vacancy-compensated N-doped tetragonal HfO₂ (P42/nmc), with N on 9.38% of anion sites and vacancies on 4.69% of O sites, variable-cell relaxation to zero stress, Hf₃₂O₅₅N₆ supercell by LDA (remark: the same calculation in r2SCAN+rVV10 missed its lab check; the cell is held, and may deform if free; functionals disagree widely) → mean static permittivity (at fixed strain) 42.3, lowest principal static permittivity (at fixed strain) 26.6, middle principal static permittivity (at fixed strain) 41.0, highest principal static permittivity (at fixed strain) 59.5